Simulation summary

an O vacancy with added F near the interface of Al2O3 on GaN(0001) (1.1 Å into the amorphous Al2O3 from interface 1, the Ga face, (0001), of GaN against Al2O3) was studied in HISS (remark: one site in one model; includes a wider rearrangement of the stack; its depth differs with its charge; the same calculation in HSE06 missed its lab check), where its (+1/-1) charge transition level above the VBM of GaN equals 3.92 eV.